Simulation summary

Calculations on SnCuYS3 (P21/m) with r2SCAN shifted to the HSE06 gap yield a long-wavelength refractive index of 2.79, an ε$_{inf}$ of 7.80, a refractive index at 589 nm of 3.08, a birefringence in the long-wavelength limit of 0.057, an optical birefringence at 589 nm of 0.074 and a direct optical absorption onset E$_{onset}$ at 1 μm⁻¹ of 2.49 eV.

Calculations on Sr$_{3}$Fe$_{2}$MoO$_{9}$ (#12) with r2SCAN+U yield a splitting between the top valence band and the next same-spin band of 0.00 eV.